According to SevenNet-0+D3(BJ) (machine-learned potential), RbZnCoH6 in P312, trigonal (remark: doubtful: it relaxed to a cell whose proportions differ from the given one's by over 8%) has a formation energy of -0.17 eV per atom.
At the DFT-LDA level, CrPd4Au3 in I4/mmm, tetragonal (spins ferromagnetic) (remark: doubtful: it includes the strain energy of another functional's geometry) shows a formation energy of -0.04 eV per atom.
According to SevenNet-0 (machine-learned potential), ScMnPt2 in P4/mmm, tetragonal has a formation energy of -0.84 eV per atom.
According to r2SCAN meta-GGA, ZnAs2 in I4_122, tetragonal has a formation energy of -0.15 eV per atom. In the lab, ZnAs2 (P21/c) shows a formation enthalpy of -41.8 kJ/mol, or -0.144 eV/atom (single crystal, 298.15 K).
According to r2SCAN meta-GGA, ordered Sn0.5Si0.5As in I-42d, tetragonal has a formation energy of 0.10 eV per atom.
According to SCAN, ZrTaNi2Au2Al2 in P3m1 has a formation energy of -0.62 eV per atom.
At the r2SCAN meta-GGA level, Ca4Ni4Al in C2/m, monoclinic shows a formation energy of -0.20 eV per atom.
At the PET-MAD-S 1.6 (machine-learned potential) level, MgLi2SiS4 in Aem2, orthorhombic shows a formation energy of -1.21 eV per atom.
At the r2SCAN meta-GGA level, VNi2Al in Fm-3m shows a formation energy of -0.41 eV per atom.
According to MACE-MPA-0+D3(BJ) (machine-learned potential), MgSnAs2O8 in C2/m, monoclinic has a formation energy of -1.80 eV per atom.
According to HSE06+D3(BJ), C10F8N2 in P21/c (remark: doubtful: it includes the strain energy of another functional's geometry) has a formation energy of -0.62 eV per atom.
According to DFT-LDA, KSc2NbO6 in R3 has a formation energy of -3.34 eV per atom.